Calculated properties

DFT (r2SCAN) predicts that ordered Sc₀.₄In₀.₂Al₀.₄N (R3̄m, no. 166) (at a pressure of 8 GPa) has a calculated minimum vertical band gap of 2.092 eV.
DD-RSH-CAM predicts that wurtzite-derived Zn₂PN₃ (+2% axial strain in the [100] direction) has a calculated minimum vertical band gap of 5.681 eV.
revPBE0 gives AgYOSe (P4/nmm, no. 129) a calculated minimum vertical band gap of 2.825 eV.
r2SCAN+D3(BJ) gives AuCa₂As (R3m, no. 160) (in the Ba₂AuAs lattice) a calculated minimum vertical band gap of 1.536 eV.
hybrid DFT (HSE06) predicts that Sr₄GeTeI₂ (P2/m, no. 10) (-1.5% axial strain in the [100] direction) has a calculated minimum vertical band gap of 0.737 eV, an energy difference ΔE with respect to the unstrained lattice of 1.044 meV/atom and a uniaxial stress (tension positive) of -0.570 GPa.
DFT (r2SCAN) predicts that ordered In₀.₇₅Al₀.₂₅P₀.₅Sb₀.₅ (Pmm2, no. 25) (in the In₃AlAs₂Sb₂ lattice) has a calculated minimum vertical band gap of 0.244 eV.
HSE06+D3(BJ) gives ScSb₂Se₂S₂Br (C2/m, no. 12) a calculated minimum vertical band gap of 1.869 eV.
hybrid DFT (HSE06) predicts that ordered Sn₀.₅Ge₀.₂₅Si₀.₂₅ (P4̄m2, no. 115) (at a pressure of 4 GPa) has a calculated minimum vertical band gap of 0.936 eV.